Calculated properties

With scalar-relativistic r2SCAN, we obtain for an isolated pair of neutral Kr and Sr atoms (lowest electronic state found, relative to the separate atoms) (remark: not checked against measurements) an interatomic potential energy U(r) at r = 1.3 Å of 69.10 eV, an interatomic potential energy U(r) at r = 1.4 Å of 49.68 eV, an interatomic potential energy U(r) at r = 1.5 Å of 35.62 eV, an interatomic potential energy U(r) at r = 1.6 Å of 25.66 eV, an interatomic potential energy U(r) at r = 1.8 Å of 13.37 eV and an interatomic potential energy U(r) at r = 2 Å of 6.926 eV.

With scalar-relativistic CCSD(T), we obtain for a free pair of neutral nitrogen and hafnium atoms (lowest electronic state found, relative to the separate atoms) (remark: not checked against measurements; lacks spin-orbit coupling, which matters here; less sure, as one determinant describes the pair poorly) an interatomic potential energy U(r) at r = 0.8 Å of 130.8 eV.

With scalar-relativistic CCSD(T), we obtain for a free pair of neutral beryllium and lutetium atoms (lowest electronic state found, relative to the separate atoms) (remark: not checked against measurements) an interatomic potential energy U(r) at r = 0.15 Å of 8510.0 eV, an interatomic potential energy U(r) at r = 0.2 Å of 4699.0 eV, an interatomic potential energy U(r) at r = 0.25 Å of 2838.2 eV, an interatomic potential energy U(r) at r = 0.3 Å of 1842.1 eV, an interatomic potential energy U(r) at r = 0.35 Å of 1253.3 eV and an interatomic potential energy U(r) at r = 0.4 Å of 876.0 eV.

With scalar-relativistic LDA, we obtain for an isolated pair of neutral Cl and Se atoms (lowest electronic state found, relative to the separate atoms) (remark: not checked against measurements) an interatomic potential energy U(r) at r = 1.1 Å of 65.04 eV, an interatomic potential energy U(r) at r = 1.2 Å of 40.41 eV, an interatomic potential energy U(r) at r = 1.3 Å of 24.01 eV, an interatomic potential energy U(r) at r = 1.4 Å of 13.29 eV, an interatomic potential energy U(r) at r = 1.5 Å of 6.373 eV and an interatomic potential energy U(r) at r = 1.6 Å of 1.985 eV.

Calculations on a free pair of neutral carbon and yttrium atoms (lowest electronic state found, relative to the separate atoms) with scalar-relativistic Hartree-Fock (remark: not checked against measurements) yield an interatomic potential energy U(r) at r = 0.9 Å of 67.24 eV, an interatomic potential energy U(r) at r = 1 Å of 40.21 eV, an interatomic potential energy U(r) at r = 1.1 Å of 24.32 eV, an interatomic potential energy U(r) at r = 1.2 Å of 14.52 eV, an interatomic potential energy U(r) at r = 1.3 Å of 8.579 eV and an interatomic potential energy U(r) at r = 1.4 Å of 4.923 eV.

With scalar-relativistic CCSD(T), we obtain for a free pair of neutral fluorine and krypton atoms (lowest electronic state found, relative to the separate atoms) (remark: not checked against measurements) an interatomic potential energy U(r) at r = 0.45 Å of 912.7 eV, an interatomic potential energy U(r) at r = 0.5 Å of 679.2 eV, an interatomic potential energy U(r) at r = 0.6 Å of 397.5 eV, an interatomic potential energy U(r) at r = 0.7 Å of 235.9 eV, an interatomic potential energy U(r) at r = 0.8 Å of 138.4 eV and an interatomic potential energy U(r) at r = 0.9 Å of 81.71 eV.

With scalar-relativistic LDA, we obtain for a free pair of neutral zinc and osmium atoms (lowest electronic state found, relative to the separate atoms) (remark: not checked against measurements) an interatomic potential energy U(r) at r = 0.35 Å of 7938.1 eV, an interatomic potential energy U(r) at r = 0.4 Å of 5371.5 eV, an interatomic potential energy U(r) at r = 0.45 Å of 3766.8 eV, an interatomic potential energy U(r) at r = 0.5 Å of 2706.5 eV, an interatomic potential energy U(r) at r = 0.6 Å of 1428.8 eV and an interatomic potential energy U(r) at r = 0.7 Å of 774.9 eV.

Calculations on an isolated pair of neutral Ne and Zn atoms (lowest electronic state found, relative to the separate atoms) with scalar-relativistic LDA (remark: not checked against measurements) yield an interatomic potential energy U(r) at r = 2.8 Å of -0.007 eV and an interatomic potential energy U(r) at r = 3 Å of -0.023 eV.

With scalar-relativistic CCSD(T), we obtain for a free pair of neutral ruthenium and cadmium atoms (lowest electronic state found, relative to the separate atoms) (remark: not checked against measurements) an interatomic potential energy U(r) at r = 0.4 Å of 5734.7 eV, an interatomic potential energy U(r) at r = 0.45 Å of 4101.3 eV, an interatomic potential energy U(r) at r = 0.5 Å of 3035.0 eV, an interatomic potential energy U(r) at r = 0.6 Å of 1736.9 eV, an interatomic potential energy U(r) at r = 0.7 Å of 1002.3 eV and an interatomic potential energy U(r) at r = 0.8 Å of 582.9 eV.

Calculations on a free pair of neutral arsenic and iodine atoms (lowest electronic state found, relative to the separate atoms) with scalar-relativistic Hartree-Fock (remark: not checked against measurements) yield an interatomic potential energy U(r) at r = 0.3 Å of 10354.9 eV, an interatomic potential energy U(r) at r = 0.35 Å of 7032.4 eV, an interatomic potential energy U(r) at r = 0.4 Å of 4942.9 eV, an interatomic potential energy U(r) at r = 0.45 Å of 3477.8 eV, an interatomic potential energy U(r) at r = 0.5 Å of 2521.4 eV and an interatomic potential energy U(r) at r = 0.6 Å of 1432.6 eV.

Calculations on a free pair of neutral rhenium and bismuth atoms (lowest electronic state found, relative to the separate atoms) with scalar-relativistic MP2 (remark: not checked against measurements; less sure, as one determinant describes the pair poorly) yield an interatomic potential energy U(r) at r = 0.45 Å of 8145.6 eV.

With scalar-relativistic LDA, we obtain for a free pair of neutral vanadium and cobalt atoms (lowest electronic state found, relative to the separate atoms) (remark: not checked against measurements) an interatomic potential energy U(r) at r = 1.8 Å of -4.533 eV.

With scalar-relativistic LDA, we obtain for a free pair of neutral technetium and lutetium atoms (lowest electronic state found, relative to the separate atoms) (remark: not checked against measurements) an interatomic potential energy U(r) at r = 1.4 Å of 21.58 eV, an interatomic potential energy U(r) at r = 1.5 Å of 10.54 eV, an interatomic potential energy U(r) at r = 1.6 Å of 4.036 eV, an interatomic potential energy U(r) at r = 1.8 Å of -1.911 eV and an interatomic potential energy U(r) at r = 2 Å of -4.026 eV.

Calculations on a free pair of neutral sulfur and argon atoms (lowest electronic state found, relative to the separate atoms) with scalar-relativistic ωB97M-V (remark: not checked against measurements) yield an interatomic potential energy U(r) at r = 1.6 Å of 5.557 eV, an interatomic potential energy U(r) at r = 1.8 Å of 2.536 eV, an interatomic potential energy U(r) at r = 2 Å of 1.427 eV, an interatomic potential energy U(r) at r = 2.2 Å of 1.092 eV, an interatomic potential energy U(r) at r = 2.4 Å of 0.783 eV and an interatomic potential energy U(r) at r = 2.6 Å of 0.373 eV.

Calculations on a free pair of neutral aluminum and krypton atoms (lowest electronic state found, relative to the separate atoms) with scalar-relativistic ωB97M-V (remark: not checked against measurements) yield an interatomic potential energy U(r) at r = 1.1 Å of 69.26 eV, an interatomic potential energy U(r) at r = 1.2 Å of 48.67 eV, an interatomic potential energy U(r) at r = 1.3 Å of 33.98 eV, an interatomic potential energy U(r) at r = 1.4 Å of 23.63 eV, an interatomic potential energy U(r) at r = 1.5 Å of 16.45 eV and an interatomic potential energy U(r) at r = 1.6 Å of 11.50 eV.

With scalar-relativistic Hartree-Fock, we obtain for a free pair of neutral phosphorus and osmium atoms (lowest electronic state found, relative to the separate atoms) (remark: not checked against measurements) an interatomic potential energy U(r) at r = 0.25 Å of 10555.0 eV, an interatomic potential energy U(r) at r = 0.3 Å of 6737.7 eV, an interatomic potential energy U(r) at r = 0.35 Å of 4518.3 eV, an interatomic potential energy U(r) at r = 0.4 Å of 3140.2 eV, an interatomic potential energy U(r) at r = 0.45 Å of 2224.2 eV and an interatomic potential energy U(r) at r = 0.5 Å of 1601.1 eV.

Calculations on a free pair of neutral sulfur and potassium atoms (lowest electronic state found, relative to the separate atoms) with scalar-relativistic ωB97M-V (remark: not checked against measurements) yield an interatomic potential energy U(r) at r = 0.15 Å of 10695.8 eV, an interatomic potential energy U(r) at r = 0.2 Å of 6139.6 eV, an interatomic potential energy U(r) at r = 0.25 Å of 3898.0 eV, an interatomic potential energy U(r) at r = 0.3 Å of 2696.1 eV, an interatomic potential energy U(r) at r = 0.35 Å of 1878.0 eV and an interatomic potential energy U(r) at r = 0.4 Å of 1330.2 eV.

With scalar-relativistic LDA, we obtain for a homonuclear pair of neutral manganese atoms in isolation (lowest electronic state found, relative to the separate atoms) (remark: not checked against measurements) an interatomic potential energy U(r) at r = 0.2 Å of 11433.2 eV, an interatomic potential energy U(r) at r = 0.25 Å of 6935.7 eV, an interatomic potential energy U(r) at r = 0.3 Å of 4434.4 eV, an interatomic potential energy U(r) at r = 0.35 Å of 2989.2 eV, an interatomic potential energy U(r) at r = 0.4 Å of 2110.9 eV and an interatomic potential energy U(r) at r = 0.45 Å of 1527.5 eV.

With scalar-relativistic Hartree-Fock, we obtain for an isolated pair of neutral Re atoms (lowest electronic state found, relative to the separate atoms) (remark: not checked against measurements) an interatomic potential energy U(r) at r = 1 Å of 281.4 eV.

With scalar-relativistic r2SCAN, we obtain for a free pair of neutral sodium and iridium atoms (lowest electronic state found, relative to the separate atoms) (remark: not checked against measurements; lacks spin-orbit coupling, which matters here) an interatomic potential energy U(r) at r = 0.9 Å of 154.0 eV, an interatomic potential energy U(r) at r = 1 Å of 96.90 eV, an interatomic potential energy U(r) at r = 1.1 Å of 60.59 eV, an interatomic potential energy U(r) at r = 1.2 Å of 37.85 eV, an interatomic potential energy U(r) at r = 1.3 Å of 23.77 eV and an interatomic potential energy U(r) at r = 1.4 Å of 15.14 eV.

With scalar-relativistic CCSD(T), we obtain for a free pair of neutral vanadium and arsenic atoms (lowest electronic state found, relative to the separate atoms) (remark: not checked against measurements) an interatomic potential energy U(r) at r = 1.2 Å of 42.53 eV, an interatomic potential energy U(r) at r = 1.3 Å of 26.69 eV, an interatomic potential energy U(r) at r = 1.4 Å of 16.64 eV, an interatomic potential energy U(r) at r = 1.5 Å of 10.07 eV, an interatomic potential energy U(r) at r = 1.6 Å of 5.217 eV and an interatomic potential energy U(r) at r = 1.8 Å of 0.206 eV.

Calculations on a free pair of neutral technetium and bismuth atoms (lowest electronic state found, relative to the separate atoms) with scalar-relativistic PBE0 (remark: not checked against measurements) yield an interatomic potential energy U(r) at r = 0.4 Å of 8052.1 eV, an interatomic potential energy U(r) at r = 0.45 Å of 5630.0 eV, an interatomic potential energy U(r) at r = 0.5 Å of 4053.9 eV, an interatomic potential energy U(r) at r = 0.6 Å of 2256.8 eV, an interatomic potential energy U(r) at r = 0.7 Å of 1311.9 eV and an interatomic potential energy U(r) at r = 0.8 Å of 778.7 eV.

With scalar-relativistic ωB97M-V, we obtain for a free pair of neutral manganese and tantalum atoms (lowest electronic state found, relative to the separate atoms) (remark: not checked against measurements; lacks spin-orbit coupling, which matters here) an interatomic potential energy U(r) at r = 1 Å of 119.9 eV, an interatomic potential energy U(r) at r = 1.1 Å of 69.38 eV, an interatomic potential energy U(r) at r = 1.2 Å of 39.45 eV, an interatomic potential energy U(r) at r = 1.3 Å of 21.73 eV, an interatomic potential energy U(r) at r = 1.4 Å of 11.50 eV and an interatomic potential energy U(r) at r = 1.5 Å of 5.887 eV.

Calculations on an isolated pair of neutral Be and Pd atoms (lowest electronic state found, relative to the separate atoms) with scalar-relativistic r2SCAN (remark: not checked against measurements) yield an interatomic potential energy U(r) at r = 0.125 Å of 8472.5 eV, an interatomic potential energy U(r) at r = 0.15 Å of 6139.2 eV, an interatomic potential energy U(r) at r = 0.2 Å of 3622.0 eV, an interatomic potential energy U(r) at r = 0.25 Å of 2336.7 eV, an interatomic potential energy U(r) at r = 0.3 Å of 1553.6 eV and an interatomic potential energy U(r) at r = 0.35 Å of 1058.3 eV.